Simulation summary

compound	method	γ<sub>surf</sub> [J/m^2]	threshold chemical potential for clearing [eV]	average surface stress σ<sub>s</sub> [N/m]	distance in chemical potential to a phase boundary [eV]
P in Si(001) (strain +1%, Δμ_As = −0.57 eV)	LDA	1.05	-0.913	1.95	0.34